We ran rev-vdW-DF2 on the splitting of surface-bound HCHO into surface-bound CH2 and one O adatom on Mo(110) with C6H5C2H5 preadsorbed at an areal density of 1.7 nm⁻² (1.75 nm² cell, PhEt: ethylbenzene) (remark: this method missed its lab check on clean surfaces' barriers; the search may have missed a lower arrangement of the layer; any barrier to entering the layer is left out) and found that its E_TS − E(gas-phase reactant) is -1.93 eV. When the decomposition of surface-bound RhCl(CO)2 to surface-bound Rh(CO)2 and Cl on Rh(111) with 11.9 coadsorbed Al atoms per nm² (supercell area of 1.01 nm²) is calculated with r2SCAN+rVV10//rev-vdW-DF2 (remark: the same calculation in rev-vdW-DF2 missed its lab check on clean surfaces' barriers; the search may have missed a lower arrangement of the layer; the slab's lower magnetic state isn't used), the E_TS − E(gas-phase reactant) is -4.39 eV and the change in transition-state energy from the clean surface, with both energies relative to the gas is -0.51 eV.